Calculations on NbTiZrN3 (010) [C2/c] (4.7 Å thick film) with HSE12s yield an average DOS within approximately ±0.2 eV of the Fermi level of 0.495 states/eV per atom.
Calculations on Y2La3 [R-3m] with r2SCAN+SOC yield an average DOS within approximately ±0.2 eV of the Fermi level of 1.386 states/eV per atom.
Calculations on Zn2Au2YSr (11-20) [P-3m1] (9.1 Å thick film) with r2SCAN+SOC (remark: doubtful) yield an average DOS within approximately ±0.2 eV of the Fermi level of 0.688 states/eV per atom.
With r2SCAN meta-GGA, we obtain for CuIrMg4 [P4/mmm] an average DOS within approximately ±0.2 eV of the Fermi level of 0.288 states/eV per atom.
With HSE06 hybrid DFT, we obtain for Ir5Mo4Mg (110) [P4/mmm] (7.8 Å thick film) (remark: doubtful) an average DOS within approximately ±0.2 eV of the Fermi level of 0.649 states/eV per atom.
With DFT (PBEsol), we obtain for AlV2N (11-20) [R-3m] (7.1 Å thick film) an average DOS within approximately ±0.2 eV of the Fermi level of 0.914 states/eV per atom.
With DFT (PBEsol), we obtain for Al5CoTaTi3 (110) [P4mm] (4.0 Å thick film) (remark: doubtful) an average DOS within approximately ±0.2 eV of the Fermi level of 0.626 states/eV per atom, a near-EF spin polarization of -20.45 % and a maximum site-projected spin moment of 0.678 Bohr magnetons.
Calculations on SnGaAu4Sb2 [I4/mmm] with HSE06 hybrid DFT (remark: doubtful) yield an average DOS within approximately ±0.2 eV of the Fermi level of 0.426 states/eV per atom.
Calculations on the (110) surface of RuRh2Co [P4/mmm] (5.6 Å film) with DFT-LDA yield an average DOS within approximately ±0.2 eV of the Fermi level of 1.679 states/eV per atom, a near-EF spin polarization of -26.08 % and a maximum site-projected spin moment of 1.353 Bohr magnetons.
With r2SCAN+D3(BJ), we obtain for Ga3Rh2Ru (101) [P4/mmm] (8.5 Å thick film) an average DOS within approximately ±0.2 eV of the Fermi level of 0.462 states/eV per atom.
Calculations on GaPdRu2Sc4 (11-20) [R-3m] (6.8 Å thick film) with WC yield an average DOS within approximately ±0.2 eV of the Fermi level of 0.702 states/eV per atom.
Calculations on the (10-10) surface of Y2Ni3Cu [P63/mmc] (13.2 Å film) with N12 yield an average DOS within approximately ±0.2 eV of the Fermi level of 0.650 states/eV per atom.